Computed values

Crystal; Space group; Functional; Energy of mixing from HfIrSb and HfIrBi in the F-43m structure [meV/atom]
Hf4Ir4Bi3Sb; P-43m; r2SCAN+rVV10; 2.271